Simulation summary

At the r2SCAN+SOC level, AgCu$_{2}$ [#227] shows a density of states within about 0.4 eV of the Fermi level of 0.296 states/eV per atom.